## amorphous indium-zinc oxide (5:1 In:Zn), In atom (bonded to 6 O at 2.10 to 2.34 Å), quenched, defect-free, sample ID 5
HSE06 on r2SCAN geometries results
remark: such values missed their lab check, which had only other elements; a learned potential made the glass
indium-115 quadrupolar coupling C_Q: -111 MHz

## amorphous In-Ga-Zn oxide (In:Ga:Zn = 3:1:1), In atom (bonded to 6 O; 3.94 Å from the defect) at interstitial H (charge -1; as H on metal; nearest metals Zn at 1.6 Å, In at 2.3 Å, In at 2.6 Å, Zn at 3.7 Å and Ga at 3.7 Å)
r2SCAN meta-GGA results
remark: such values missed their lab check, which had only other elements; a learned potential made the glass; usually not the lowest form at this charge; includes a lasting rearrangement of the glass
indium-115 quadrupolar coupling C_Q: -112 MHz
asymmetry ηQ of the quadrupole coupling tensor: 0.61

## amorphous indium-zinc oxide (2:1 In:Zn), In atom (bonded to 6 O; 3.30 Å from the defect) at interstitial H (charge +1; as a hydroxyl; nearest metals In at 2.6 Å, In at 2.7 Å, In at 2.7 Å, Zn at 2.8 Å and In at 2.9 Å)
r2SCAN meta-GGA results
remark: such values missed their lab check, which had only other elements; a learned potential made the glass; includes a lasting rearrangement of the glass
indium-115 quadrupolar coupling C_Q: 182 MHz
asymmetry ηQ of the quadrupole coupling tensor: 0.51

## amorphous In-Ga-Zn oxide (In:Ga:Zn = 4:1:1), In atom (bonded to 7 O at 2.07 to 2.55 Å), defect-free, quenched sample 7
HSE06 on r2SCAN geometries results
remark: such values missed their lab check, which had only other elements; a learned potential made the glass
indium-115 quadrupolar coupling C_Q: -238 MHz

## amorphous 5:1:6 indium-gallium-zinc oxide, In atom (bonded to 5 O; 3.45 Å from the defect) at interstitial H (charge -1; as a hydroxyl; nearest metals Zn at 2.5 Å, Zn at 2.6 Å, Ga at 2.7 Å, In at 2.7 Å and In at 2.8 Å)
LAK on r2SCAN geometries results
remark: such values missed their lab check, which had only other elements; a learned potential made the glass; it may ionize in a larger cell; metals trap two of the electrons, and in HSE06 such forms are almost never as stable as charge +1; includes a lasting rearrangement of the glass
indium-115 quadrupolar coupling C_Q: 113 MHz

## amorphous In-Ga-Zn oxide (In:Ga:Zn = 10:1:1), In atom (bonded to 5 O at 2.03 to 2.26 Å), defect-free, quenched sample 5
HSE06 on r2SCAN geometries results
remark: such values missed their lab check, which had only other elements; a learned potential made the glass
indium-115 quadrupolar coupling C_Q: 253 MHz

## amorphous 3:1:2 indium-gallium-zinc oxide, In atom (with a share of the trapped electrons; neighbours O at 2.18, 2.24 and 2.33 Å; nearest metal Zn at 3.04 Å; 1.95 Å from the defect) at an O vacancy holding one H (charge -1; as H on metal; the missing O was bonded to 3 In; nearest metals In at 1.9 Å, In at 2.2 Å, In at 2.2 Å, Zn at 3.5 Å and Zn at 3.5 Å)
LAK on r2SCAN geometries results
remark: such values missed their lab check, which had only other elements; a learned potential made the glass; it may ionize in a larger cell; metals trap two of the electrons, and in HSE06 such forms are almost never as stable as charge +1; includes a lasting rearrangement of the glass
indium-115 quadrupolar coupling C_Q: 182 MHz
asymmetry ηQ of the quadrupole coupling tensor: 0.59

## amorphous In-Ga-Zn oxide (In:Ga:Zn = 2:1:1), In atom (bonded to 7 O; 3.19 Å from the defect) at interstitial H (charge -1; as H on metal; nearest metals In at 1.8 Å, In at 2.1 Å, In at 2.8 Å, Ga at 3.1 Å and In at 3.2 Å)
r2SCAN meta-GGA results
remark: such values missed their lab check, which had only other elements; a learned potential made the glass; usually not the lowest form at this charge
indium-115 quadrupolar coupling C_Q: -257 MHz
asymmetry ηQ of the quadrupole coupling tensor: 0.78

## amorphous indium-gallium oxide (2:1 In:Ga), In atom (with a share of the trapped electrons; neighbours O at 2.09, 2.13, 2.24 and 2.31 Å; nearest metal Ga at 2.95 Å; 2.21 Å from the defect) at an O vacancy holding one H (charge -1; as H on metal; the missing O was bonded to 4 In; nearest metals In at 2.1 Å, In at 2.2 Å, In at 2.3 Å, In at 2.4 Å and Ga at 2.7 Å)
LAK on r2SCAN geometries results
remark: such values missed their lab check, which had only other elements; a learned potential made the glass; it may ionize in a larger cell; metals trap two of the electrons, and in HSE06 such forms are almost never as stable as charge +1
indium-115 quadrupolar coupling C_Q: 98 MHz
asymmetry ηQ of the quadrupole coupling tensor: 0.74

## amorphous 1:2:1 indium-gallium-zinc oxide, In atom (bonded to 4 O at 2.02 to 2.06 Å), quenched, defect-free, sample ID 6
r2SCAN meta-GGA results
remark: such values missed their lab check, which had only other elements; a learned potential made the glass
indium-115 quadrupolar coupling C_Q: -180 MHz
asymmetry ηQ of the quadrupole coupling tensor: 0.45

## amorphous indium-gallium oxide (1:2 In:Ga), In atom (bonded to 6 O at 2.05 to 2.62 Å), quenched, defect-free, sample ID 3
r2SCAN meta-GGA results
remark: such values missed their lab check, which had only other elements; a learned potential made the glass
indium-115 quadrupolar coupling C_Q: 400 MHz
asymmetry ηQ of the quadrupole coupling tensor: 0.83

## amorphous 2:3:1 indium-gallium-zinc oxide, In atom (neighbours O at 2.08, 2.11, 2.16, 2.40 and 2.60 Å; H at 1.80 Å; nearest metal Zn at 3.05 Å; 1.8 Å from the defect) at interstitial H (charge -1; as H on metal; nearest metals In at 1.8 Å, Zn at 1.9 Å, Ga at 2.3 Å, In at 2.6 Å and In at 3.5 Å)
HSE06 on r2SCAN geometries results
remark: such values missed their lab check, which had only other elements; a learned potential made the glass; usually not the lowest form at this charge; includes a lasting rearrangement of the glass
indium-115 quadrupolar coupling C_Q: -319 MHz
asymmetry ηQ of the quadrupole coupling tensor: 0.76

## amorphous indium-zinc oxide (1:2 In:Zn), In atom (with a share of the trapped electrons; neighbours O at 2.16, 2.20, 2.21 and 2.39 Å; nearest metal Zn at 2.83 Å; 1.82 Å from the defect) at an O vacancy with one H 2.4 Å away (charge -1; as H on metal; the missing O was bonded to 2 In and 2 Zn; the metals nearest to the vacant site are In at 1.8 Å, Zn at 2.2 Å, In at 2.4 Å, Zn at 2.4 Å and Zn at 3.5 Å)
LAK on r2SCAN geometries results
remark: such values missed their lab check, which had only other elements; a learned potential made the glass; it may ionize in a larger cell; metals trap two of the electrons, and in HSE06 such forms are almost never as stable as charge +1
indium-115 quadrupolar coupling C_Q: 261 MHz
asymmetry ηQ of the quadrupole coupling tensor: 0.42

## amorphous indium-zinc oxide (1:1 In:Zn), In atom (bonded to 5 O; 3.18 Å from the defect) at interstitial H (charge -1; as a hydroxyl; nearest metals In at 2.5 Å, In at 2.7 Å, In at 2.8 Å, In at 2.8 Å and In at 3.1 Å)
r2SCAN meta-GGA results
remark: such values missed their lab check, which had only other elements; a learned potential made the glass; it may ionize in a larger cell; metals trap two of the electrons, and in HSE06 such forms are almost never as stable as charge +1
indium-115 quadrupolar coupling C_Q: -77 MHz
asymmetry ηQ of the quadrupole coupling tensor: 0.31

## amorphous 3:2:1 indium-gallium-zinc oxide, In atom (bonded to 5 O; 3.59 Å from the defect) at interstitial H (charge -1; as a hydroxyl; nearest metals Ga at 2.3 Å, In at 2.3 Å, In at 2.6 Å, In at 2.9 Å and Ga at 2.9 Å)
LAK on r2SCAN geometries results
remark: such values missed their lab check, which had only other elements; a learned potential made the glass; it may ionize in a larger cell; metals trap two of the electrons, and in HSE06 such forms are almost never as stable as charge +1
indium-115 quadrupolar coupling C_Q: 155 MHz

## amorphous InGaZnO4 of low density (5.53 g/cm³), In atom (bonded to 5 O; 2.36 Å from the defect) at an O vacancy (charge +2; the missing O was bonded to 1 In, 1 Ga and 2 Zn; nearest metals Zn at 1.5 Å, Ga at 2.3 Å, In at 2.4 Å, Ga at 3.2 Å and Zn at 3.3 Å)
LAK on r2SCAN geometries results
remark: such values missed their lab check, which had only other elements; a learned potential made the glass
indium-115 quadrupolar coupling C_Q: 378 MHz